Computed values

Task: estimate the HSE result for a neutral C-site vacancy (V_{C}) (next to 3 Si and 1 Sn) in triclinic Sn2Si5C2Ge5 (space group P1) (28 atoms/cell).
Answer: mean density of states in a window of roughly ±0.4 eV centred on EF 0.148 states/eV per atom

Q: What does GGA-PBEsol give for a neutral Zn interstitial (Zn_{i}) in orthorhombic NiZnGa (space group Pmmm) (36 atoms/cell)?
A: The mean density of states in a window of roughly ±0.4 eV centred on EF is 0.378 states/eV per atom.